Compound & Space group & Functional & Result \\
\hline
ZrTh2N3Br3 & #59 & r2SCAN+rVV10 & net magnetic moment 0.00 μB/atom \\
Lu2BeZn & Fm-3m & r2SCAN & formation energy -0.17 eV/atom \\